Calculated properties

WC run on ordered AlP₀.₅As₀.₅ (100) [Pmn2₁], 5.9 Å thick film finished: EA = 5.14 eV
DFT-PBE run on zinc silicon nitride [R3̄m] finished: CBM effective mass = 0.43 m0
DFT-PBE run on α-lead dioxide (100), 5.1 Å thick film finished: ionisation energy = 7.24 eV
GLLB-SC run on 2H-SnS2 [P-3m1], sheet, 2 layers (remark: doubtful: differences from other cells or methods may come from unequal k-meshes, smearings or other settings) finished: hole effective mass (harmonic mean over directions) = 0.485 m0